Simulation summary

| Compound | Symmetry | Method | Result |
|---|---|---|---|
| rhombohedral SrNpBr6 | R-3 | r2SCAN+U | V_zz(Sr) -0.011 ×10²¹ V/m²; quadrupole asymmetry parameter for strontium 0.00; size of the Sr NMR quadrupolar coupling C_Q 0.079 MHz; highest zero-field quadrupole resonance frequency of the Sr nuclei 0.013 MHz; V_zz(Br) 13.9 ×10²¹ V/m²; quadrupole asymmetry parameter for bromine 0.34 |
| trigonal RbK2LuV2O8 | P-3m1 | DFT-r2SCAN | V_zz(V) -2.61 ×10²¹ V/m²; quadrupole asymmetry parameter for vanadium 0.00; size of the V NMR quadrupolar coupling C_Q 3.28 MHz; highest zero-field quadrupole resonance frequency of the V nuclei 0.702 MHz |
| orthorhombic LaY2Ag4Sn4 | Immm | DFT-r2SCAN | V_zz(Ag) -2.42 ×10²¹ V/m²; quadrupole asymmetry parameter for silver 0.20 |
| orthorhombic RbTaMoO6 | Imma | DFT-r2SCAN | V_zz(Rb) -0.25 ×10²¹ V/m²; quadrupole asymmetry parameter for rubidium 0.84; size of the Rb NMR quadrupolar coupling C_Q 0.802 MHz; highest zero-field quadrupole resonance frequency of the Rb nuclei 0.446 MHz; V_zz(Ta) -13.2 ×10²¹ V/m²; quadrupole asymmetry parameter for tantalum 0.55 |
| monoclinic RuAgSb6 | C2/m | r2SCAN+rVV10 | V_zz(Ru) 2.75 ×10²¹ V/m²; quadrupole asymmetry parameter for ruthenium 0.43; size of the Ru NMR quadrupolar coupling C_Q 30.6 MHz; highest zero-field quadrupole resonance frequency of the Ru nuclei 8.88 MHz; V_zz(Ag) 0.72 ×10²¹ V/m²; quadrupole asymmetry parameter for silver 0.38 |
| LiAg2AlF6 | Fm-3m | DFT-r2SCAN | V_zz(Li) 0.00 ×10²¹ V/m²; V_zz(Ag) 0.00 ×10²¹ V/m²; V_zz(Al) 0.00 ×10²¹ V/m²; V_zz(F) 4.99 ×10²¹ V/m²; quadrupole asymmetry parameter for fluorine 0.00 |
| monoclinic Li2TlBi3S6 | C2/m | DFT-r2SCAN | V_zz(Li) 0.078 ×10²¹ V/m²; quadrupole asymmetry parameter for lithium 0.87; size of the Li NMR quadrupolar coupling C_Q 0.076 MHz; highest zero-field quadrupole resonance frequency of the Li nuclei 0.042 MHz; V_zz(Tl) -7.03 ×10²¹ V/m²; quadrupole asymmetry parameter for thallium 0.63 |
| monoclinic CsAuI4 | C2/c | r2SCAN+rVV10 | V_zz(Cs) 2.23 ×10²¹ V/m²; quadrupole asymmetry parameter for cesium 0.40; size of the Cs NMR quadrupolar coupling C_Q 0.185 MHz; highest zero-field quadrupole resonance frequency of the Cs nuclei 0.039 MHz |
| monoclinic Y6SbAs3P2 | C2/m | DFT-r2SCAN | V_zz(Sb) -1.02 ×10²¹ V/m²; quadrupole asymmetry parameter for antimony 0.76; size of the Sb NMR quadrupolar coupling C_Q 13.4 MHz; highest zero-field quadrupole resonance frequency of the Sb nuclei 3.70 MHz; V_zz(P) -0.23 ×10²¹ V/m²; quadrupole asymmetry parameter for phosphorus 0.62 |
| tetragonal SrCrF4 | I4/mcm | r2SCAN+U | V_zz(Sr) 2.95 ×10²¹ V/m²; quadrupole asymmetry parameter for strontium 0.00; size of the Sr NMR quadrupolar coupling C_Q 21.8 MHz; highest zero-field quadrupole resonance frequency of the Sr nuclei 3.63 MHz; V_zz(Cr) 0.90 ×10²¹ V/m²; quadrupole asymmetry parameter for chromium 0.69 |
| SrSnO2 | Pmmn | r2SCAN+rVV10 | V_zz(Sr) 7.03 ×10²¹ V/m²; quadrupole asymmetry parameter for strontium 0.22; size of the Sr NMR quadrupolar coupling C_Q 51.8 MHz; highest zero-field quadrupole resonance frequency of the Sr nuclei 8.61 MHz; V_zz(Sn) 41.6 ×10²¹ V/m²; quadrupole asymmetry parameter for tin 0.62 |
| monoclinic CrMnP2 | P2_1/m | DFT-r2SCAN | V_zz(Cr) -1.91 ×10²¹ V/m²; quadrupole asymmetry parameter for chromium 0.72; size of the Cr NMR quadrupolar coupling C_Q 6.91 MHz; highest zero-field quadrupole resonance frequency of the Cr nuclei 3.74 MHz; V_zz(Mn) -3.67 ×10²¹ V/m²; quadrupole asymmetry parameter for manganese 0.15 |
| orthorhombic ScNb2B4 | Immm | DFT-r2SCAN | V_zz(Sc) 1.22 ×10²¹ V/m²; quadrupole asymmetry parameter for scandium 0.18; size of the Sc NMR quadrupolar coupling C_Q 6.47 MHz; highest zero-field quadrupole resonance frequency of the Sc nuclei 1.38 MHz; V_zz(Nb) 5.35 ×10²¹ V/m²; quadrupole asymmetry parameter for niobium 0.48 |
| monoclinic K3Lu(PO4)2 | P2_1/m | DFT-r2SCAN | V_zz(Lu) -17.3 ×10²¹ V/m²; quadrupole asymmetry parameter for lutetium 0.78; size of the Lu NMR quadrupolar coupling C_Q 1460 MHz; highest zero-field quadrupole resonance frequency of the Lu nuclei 292 MHz |
| trigonal Nb3TeBr4Cl3 | P3m1 | r2SCAN+rVV10 | V_zz(Nb) -8.39 ×10²¹ V/m²; quadrupole asymmetry parameter for niobium 0.13; size of the Nb NMR quadrupolar coupling C_Q 64.9 MHz; highest zero-field quadrupole resonance frequency of the Nb nuclei 10.8 MHz; V_zz(Te) -2.60 ×10²¹ V/m²; quadrupole asymmetry parameter for tellurium 0.00 |
| rhombohedral K4Rh3IrS8 | R-3m | DFT-r2SCAN | V_zz(Rh) 2.55 ×10²¹ V/m²; quadrupole asymmetry parameter for rhodium 0.07 |
| monoclinic Rb2TlCdBr6 | P2_1/c | r2SCAN+rVV10 | V_zz(Rb) 1.12 ×10²¹ V/m²; quadrupole asymmetry parameter for rubidium 0.99; size of the Rb NMR quadrupolar coupling C_Q 3.62 MHz; highest zero-field quadrupole resonance frequency of the Rb nuclei 2.08 MHz; V_zz(Tl) 2.29 ×10²¹ V/m²; quadrupole asymmetry parameter for thallium 0.36 |
| orthorhombic HfRuP | Pnma | DFT-r2SCAN | V_zz(Hf) -10.5 ×10²¹ V/m²; quadrupole asymmetry parameter for hafnium 0.22; size of the Hf NMR quadrupolar coupling C_Q 859 MHz; highest zero-field quadrupole resonance frequency of the Hf nuclei 183 MHz; V_zz(Ru) 4.34 ×10²¹ V/m²; quadrupole asymmetry parameter for ruthenium 0.09 |
| tetragonal CrNi3Rh12 | P4/mmm | DFT-r2SCAN | V_zz(Cr) -0.38 ×10²¹ V/m²; quadrupole asymmetry parameter for chromium 0.00; size of the Cr NMR quadrupolar coupling C_Q 1.37 MHz; highest zero-field quadrupole resonance frequency of the Cr nuclei 0.686 MHz |
| tetragonal Rb2TlBr5 | I4mm | r2SCAN+rVV10 | V_zz(Rb) 0.56 ×10²¹ V/m²; quadrupole asymmetry parameter for rubidium 0.33; size of the Rb NMR quadrupolar coupling C_Q 1.79 MHz; highest zero-field quadrupole resonance frequency of the Rb nuclei 0.913 MHz; V_zz(Tl) 8.20 ×10²¹ V/m²; quadrupole asymmetry parameter for thallium 0.00 |
| triclinic C26H40FeN2O2 | P-1 | r2SCAN+rVV10 | V_zz(N) -9.10 ×10²¹ V/m²; quadrupole asymmetry parameter for nitrogen 0.05; size of the N NMR quadrupolar coupling C_Q 4.50 MHz; highest zero-field quadrupole resonance frequency of the N nuclei 3.42 MHz; V_zz(Fe) 12.7 ×10²¹ V/m²; quadrupole asymmetry parameter for iron 0.04 |
| orthorhombic Hf7Co2Sn2 | Imm2 | DFT-r2SCAN | V_zz(Co) 6.24 ×10²¹ V/m²; quadrupole asymmetry parameter for cobalt 0.47; size of the Co NMR quadrupolar coupling C_Q 63.3 MHz; highest zero-field quadrupole resonance frequency of the Co nuclei 13.3 MHz |
| Sc2Zn | Cmcm | DFT-r2SCAN | V_zz(Zn) -1.17 ×10²¹ V/m²; quadrupole asymmetry parameter for zinc 0.17; size of the Zn NMR quadrupolar coupling C_Q 3.45 MHz; highest zero-field quadrupole resonance frequency of the Zn nuclei 1.03 MHz |
| tetragonal YMgSn | I4/mmm | DFT-r2SCAN | V_zz(Sn) 6.48 ×10²¹ V/m²; quadrupole asymmetry parameter for tin 0.00 |